Simulation summary

Q: What does hybrid DFT (HSE06) give for substitutional Mg on the Al site next to substitutional Y on the Al site in aluminum nitride (charge +1, spin 1, about C1 symmetry, nucleus: Al with 4 N at 1.86 to 1.90 Å, 3.31 Å from the atom with the most spin)?
A: The ²⁷Al C_Q is 5.17 MHz, the electric field gradient asymmetry parameter is 0.86, the local spin population from Voronoi analysis is -0.006 electrons, the s contribution to the site's PAW-sphere spin magnetisation is -0.003 electrons, the atomic p spin population ρ_p (PAW sphere) is -0.005 electrons and the d-orbital spin population in the atom's PAW sphere is 0.004 electrons.